vdW-DF3-opt1 run on tantalum iridium silicide (TaIrSi) (space group Pnma) finished: density of states within about 0.4 eV of the Fermi level = 0.320 states/eV per atom
HSE06 run on Sc-Pd-Ag compound Sc3PdAg2 (space group P4/mmm), neutral Sc vacancy (V_Sc) (14-fold site), 24-atom simulation cell finished: density of states within about 0.4 eV of the Fermi level = 0.616 states/eV per atom
r²SCAN run on Fe-Pt-Ni compound FePt2Ni (space group P4/mmm) finished: density of states within about 0.4 eV of the Fermi level = 0.657 states/eV per atom, spin polarisation near the Fermi level = -59.61 %, largest spin moment on one atom = 3.453 μB
PBEsol run on Nb-Pd-Pt compound Nb4Pd9Pt3 (space group Cm) finished: density of states within about 0.4 eV of the Fermi level = 0.543 states/eV per atom, energy of mixing from NbPt3 and NbPd3 in the Pmmn structure = -26.57 meV/atom
r2SCAN+SOC run on Ag-Cu compound AgCu6 (space group I4/mmm), Zn at the Ag position (Zn_Ag), sublattice concentration 1/5 finished: density of states within about 0.4 eV of the Fermi level = 0.280 states/eV per atom
HSE06 run on WMoPt2 (space group Pm), Re substituting for Mo (next to 2 Mo, 8 Pt and 2 W), 1 in 8 finished: density of states within about 0.4 eV of the Fermi level = 0.546 states/eV per atom
r2SCAN+SOC run on V-Rh-Ga compound VRh2Ga (space group P4/mmm) finished: density of states within about 0.4 eV of the Fermi level = 0.642 states/eV per atom
r2SCAN+D3(BJ) run on scandium selenide (ScSe5) (space group Cmcm) finished: density of states within about 0.4 eV of the Fermi level = 0.349 states/eV per atom
PBEsol run on Pd-Au-Ag-In compound Pd2Au3AgIn3 (space group P-62m) finished: density of states within about 0.4 eV of the Fermi level = 0.350 states/eV per atom
MS-B86bl run on C15 NbCo2, W at the Nb position (W_Nb), sublattice concentration 1/8 finished: density of states within about 0.4 eV of the Fermi level = 1.437 states/eV per atom
r2SCAN+rVV10 run on chromium rhodium selenide (CrRh2Se4) (space group P-1), Mn at the Rh position (Mn_Rh), sublattice concentration 1/8 finished: density of states within about 0.4 eV of the Fermi level = 0.336 states/eV per atom, spin polarisation near the Fermi level = 2.63 %, net spin moment of the cell = 4.678 μB, largest spin moment on one atom = 4.217 μB
r2SCAN+SOC run on Au-Cu-Zn compound AuCu5Zn2 (space group Pbam), neutral Cu vacancy (V_Cu) (site 2 of 3), 32-atom simulation cell finished: density of states within about 0.4 eV of the Fermi level = 0.281 states/eV per atom
LDA run on Mg7In (space group P-6m2), Sn substituting for Mg (site 2 of 3), 2.38% Sn finished: density of states within about 0.4 eV of the Fermi level = 0.420 states/eV per atom
HSE06+D3(BJ) run on Ta4MoS3Se7 (space group Cm) finished: density of states within about 0.4 eV of the Fermi level = 0.438 states/eV per atom
BEEF-vdW run on La3Te2S (space group P-3m1), Br at the Te position (Br_Te), sublattice concentration 1/8 finished: density of states within about 0.4 eV of the Fermi level = 0.792 states/eV per atom
HISS run on Sc-Hf-Zr compound ScHfZr2 (space group Pnma), Ti at the Zr position (Ti_Zr) (site 2 of 2), sublattice concentration 1/16 finished: density of states within about 0.4 eV of the Fermi level = 0.583 states/eV per atom
HSE06 run on hafnium zirconium carbide (Hf5Zr2C7) (space group I4/mmm), N at the C position (N_C) (next to 2 Hf and 4 Zr), dopant: N, 7.14% finished: density of states within about 0.4 eV of the Fermi level = 0.100 states/eV per atom
PBEsol run on indium cobalt nitride (InCo3N) (space group Pm-3m) finished: density of states within about 0.4 eV of the Fermi level = 0.804 states/eV per atom, spin polarisation near the Fermi level = -36.22 %, largest spin moment on one atom = 0.858 μB
BEEF-vdW run on lanthanum palladium silicide (La2Pd3Si3) (space group Pmmn) finished: density of states within about 0.4 eV of the Fermi level = 0.604 states/eV per atom
r²SCAN run on Mg-La-Sc-In compound MgLaScIn (space group F-43m), neutral Mg vacancy (V_Mg), 32-atom simulation cell finished: density of states within about 0.4 eV of the Fermi level = 0.763 states/eV per atom
GAM run on AlB2 (space group P6/mmm), Pt substituting for Al, 1 in 24 finished: density of states within about 0.4 eV of the Fermi level = 0.131 states/eV per atom
mBEEF run on Ca-Ti-Ir compound Ca2TiIr3 (space group P6_3/mmc) finished: density of states within about 0.4 eV of the Fermi level = 0.675 states/eV per atom
HISS run on hafnium niobium selenide (HfNb2Se6), 2D form finished: density of states within about 0.4 eV of the Fermi level = 0.373 states/eV per atom
PBEsol run on orthorhombic PtSi (space group Pnma), In substituting for Pt, 1 in 16 finished: density of states within about 0.4 eV of the Fermi level = 0.276 states/eV per atom
LDA run on tantalum niobium molybdenum selenide (Ta2NbMoSe8) (space group Imm2) finished: density of states within about 0.4 eV of the Fermi level = 0.621 states/eV per atom
HSE06 run on tin germanide (SnGe13) (space group P1), neutral Sn interstitial (Sn_i), 28-atom simulation cell (remark: doubtful: a label or description may not fit the structure that was computed) finished: density of states within about 0.4 eV of the Fermi level = 0.102 states/eV per atom
LDA run on Mo-Cr compound Mo4Cr3 (space group P6/mmm) finished: density of states within about 0.4 eV of the Fermi level = 1.015 states/eV per atom
optB88-vdW run on 1T-niobium(IV) telluride (space group P-3m1), Bi at the Nb position (Bi_Nb), dopant: Bi, 11.1% (remark: doubtful: the cells may differ in a second way, such as a distortion that only some of them made, so their differences needn't come from the stated change) finished: density of states within about 0.4 eV of the Fermi level = 0.568 states/eV per atom
HISS run on V3FeN (space group Cmcm) finished: density of states within about 0.4 eV of the Fermi level = 0.512 states/eV per atom
r²SCAN run on Ag-Al compound AgAl6 (space group R-3m) finished: density of states within about 0.4 eV of the Fermi level = 0.315 states/eV per atom
HSE06 run on Sr-Ag-Ga compound Sr2AgGa (space group P4/mmm), neutral Ag-on-Ga antisite defect (Ag_Ga), 32-atom simulation cell finished: density of states within about 0.4 eV of the Fermi level = 0.553 states/eV per atom
HSE06 run on PtZn3 (space group Pm-3m), neutral H interstitial, 32-atom cell finished: density of states within about 0.4 eV of the Fermi level = 0.213 states/eV per atom